{"formula": "transition state of the gas-phase protolysis Mo(CH2CHCH2)Cp(CO)2 + HCOOH → Mo(HCOO)Cp(CO)2 + CH3CHCH2", "case": "on the singlet potential energy surface", "xc": "ωB97X-D3(BJ)", "imag. freq. (abs. value) [cm-1]": 437, "molybdenum–hydrogen interatomic distance for the additional bond joining the reactants [Å]": 2.10, "Mo–H Mayer BO (additional inter-reactant bond)": 0.20, "sum of Hirshfeld charges on the atoms of the first reactant [e]": 0.51}
{"formula": "gas-phase transition state en route from WO2Cl2 and H2 to the addition product WH(O)(OH)Cl2", "case": "on the singlet potential energy surface", "xc": "ωB97X-D3(BJ)", "imag. freq. (abs. value) [cm-1]": 1669, "tungsten–hydrogen interatomic distance for the additional bond joining the reactants [Å]": 1.88, "W–H Mayer BO (additional inter-reactant bond)": 0.26, "sum of Hirshfeld charges on the atoms of the first reactant [e]": -0.10}
{"formula": "transition state for SiCl3(CH2CH2CH3) + Si(NH2)4 → Si(NH2)3(NHSiCl2(CH2CH2CH3)) + HCl in the gas phase", "case": "singlet path, step 2 of 2; second reactant: a molecular model of an amino group; surface modeled: silicon nitride", "xc": "ωB97X-D3(BJ)", "imag. freq. (abs. value) [cm-1]": 229, "sum of Hirshfeld charges on the atoms of the first reactant [e]": -0.23}
{"formula": "transition structure for RhH(OH)Cl(CO)2 formation from RhCl(CO)2 and H2O by gas-phase oxidative addition", "case": "on the singlet potential energy surface", "xc": "ωB97X-D3(BJ)", "imag. freq. (abs. value) [cm-1]": 1023, "sum of Hirshfeld charges on the atoms of the first reactant [e]": 0.15}
{"formula": "the transition state of the gas-phase ligand exchange SiH3N(CH3)2 + AlCl3 → SiH2ClN(CH3)2 + AlHCl2", "case": "singlet path", "xc": "ωB97X-D3(BJ)", "imag. freq. (abs. value) [cm-1]": 129, "silicon–aluminum interatomic distance for the additional bond joining the reactants [Å]": 2.87, "Si–Al Mayer BO (additional inter-reactant bond)": 0.17, "sum of Hirshfeld charges on the atoms of the first reactant [e]": 0.12}
{"formula": "transition state of the gas-phase reaction Ru(cyclo[CHCHCHCHN])(EtCp) + Si(OH)(NH2)3 → Ru(cyclo[CHCHCHCHN])(OSi(NH2)3) + EtCpH", "case": "singlet path; second reactant: a molecular model of a silanol on nitride; surface modeled: silicon nitride; EtCpH: 1-ethylcyclopentadiene", "xc": "ωB97X-D3(BJ)", "remark": "another of the model's groups binds in the highest saddle, which may lie too low", "imag. freq. (abs. value) [cm-1]": 1375, "ruthenium–nitrogen interatomic distance for the additional bond joining the reactants [Å]": 2.16, "Ru–N Mayer BO (additional inter-reactant bond)": 0.46, "sum of Hirshfeld charges on the atoms of the first reactant [e]": -0.01}
{"formula": "transition state of the gas-phase protolysis Pt(MeCp)(CH3)3 + HCOOH → Pt(HCOO)(MeCp)(CH3)2 + CH4", "case": "step 2 of 2 on the singlet surface", "xc": "ωB97X-D3(BJ)", "imag. freq. (abs. value) [cm-1]": 57, "platinum–hydrogen interatomic distance for the additional bond joining the reactants [Å]": 1.94, "Pt–H Mayer BO (additional inter-reactant bond)": 0.18, "sum of Hirshfeld charges on the atoms of the first reactant [e]": 0.62}
{"formula": "transition state of the gas-phase protolysis Ir(EtCp)(chd) + N2H4 → Ir(NH2NH)(chd) + EtCpH", "case": "singlet path; EtCpH: 1-ethylcyclopentadiene, chd: 1,3-cyclohexadiene", "xc": "ωB97X-D3(BJ)", "imag. freq. (abs. value) [cm-1]": 1213, "sum of Hirshfeld charges on the atoms of the first reactant [e]": -0.01}
{"formula": "transition state of the gas-phase silylation WH2Cp2 + SiH4 → WH2(SiH3)Cp + CpH", "case": "step 2 of 2 on the singlet surface", "xc": "ωB97X-D3(BJ)", "imag. freq. (abs. value) [cm-1]": 660, "tungsten–hydrogen interatomic distance for the additional bond joining the reactants [Å]": 1.74, "W–H Mayer BO (additional inter-reactant bond)": 0.54, "hydrogen–silicon interatomic distance for the additional bond joining the reactants [Å]": 2.21, "H–Si Mayer BO (additional inter-reactant bond)": 0.13, "sum of Hirshfeld charges on the atoms of the first reactant [e]": 0.17}
{"formula": "transition state of the gas-phase insertion MoH2Cp2 + SiF2 → MoH(SiHF2)Cp2", "case": "on the singlet potential energy surface", "xc": "ωB97X-D3(BJ)", "imag. freq. (abs. value) [cm-1]": 429, "hydrogen–silicon interatomic distance for the additional bond joining the reactants [Å]": 1.80, "H–Si Mayer BO (additional inter-reactant bond)": 0.35, "sum of Hirshfeld charges on the atoms of the first reactant [e]": 0.09}
{"formula": "transition state for formation of Nb(SiCl3)Cl4 and HCl from NbCl5 and SiHCl3 by homogeneous vapor-phase silylation", "case": "on the singlet potential energy surface", "xc": "ωB97X-D3(BJ)", "imag. freq. (abs. value) [cm-1]": 386, "niobium–chlorine interatomic distance for the additional bond joining the reactants [Å]": 3.05, "Nb–Cl Mayer BO (additional inter-reactant bond)": 0.23, "niobium–hydrogen interatomic distance for the additional bond joining the reactants [Å]": 2.10, "Nb–H Mayer BO (additional inter-reactant bond)": 0.14, "sum of Hirshfeld charges on the atoms of the first reactant [e]": -0.04}
{"formula": "transition state of the gas-phase ligand exchange Ir(MeCp)(chd) + Al(CH3)3 → Ir(CH3)(chd) + Al(MeCp)(CH3)2", "case": "singlet path, step 1 of 2; chd: 1,3-cyclohexadiene", "xc": "ωB97X-D3(BJ)", "imag. freq. (abs. value) [cm-1]": 139, "iridium–aluminum interatomic distance for the additional bond joining the reactants [Å]": 2.87, "Ir–Al Mayer BO (additional inter-reactant bond)": 0.15, "sum of Hirshfeld charges on the atoms of the first reactant [e]": 0.25}
{"formula": "the transition state of the gas-phase protolysis MoCp(CO)2(NO) + HI → MoI(CO)2(NO) + CpH", "case": "singlet path", "xc": "ωB97X-D3(BJ)", "imag. freq. (abs. value) [cm-1]": 1026, "sum of Hirshfeld charges on the atoms of the first reactant [e]": 0.36}
{"formula": "transition structure for MoH(SiH3)(CO)5 formation from Mo(CO)5 and SiH4 by gas-phase oxidative addition", "case": "step 2 of 2 on the singlet surface", "xc": "ωB97X-D3(BJ)", "imag. freq. (abs. value) [cm-1]": 88, "carbon–silicon interatomic distance for the additional bond joining the reactants [Å]": 2.65, "C–Si Mayer BO (additional inter-reactant bond)": 0.17, "carbon–hydrogen interatomic distance for the additional bond joining the reactants [Å]": 1.99, "C–H Mayer BO (additional inter-reactant bond)": 0.14, "sum of Hirshfeld charges on the atoms of the first reactant [e]": 0.18}
{"formula": "the transition state of the gas-phase reaction WF6 + B(OH)(OSiH3)2 → W(OB(OSiH3)2)F5 + HF", "case": "singlet path; second reactant: a molecular model of boron's hydroxyl; surface modeled: silica", "xc": "ωB97X-D3(BJ)", "imag. freq. (abs. value) [cm-1]": 367, "sum of Hirshfeld charges on the atoms of the first reactant [e]": -0.02}
{"formula": "transition state for Al(CH3)3 + Si(OH)(OSiH3)3 → Al(CH3)2(OH) + Si(CH3)(OSiH3)3 in the gas phase", "case": "singlet path; second reactant: a molecular model of a lone silanol; surface modeled: silica", "xc": "ωB97X-D3(BJ)", "imag. freq. (abs. value) [cm-1]": 80, "sum of Hirshfeld charges on the atoms of the first reactant [e]": 0.22}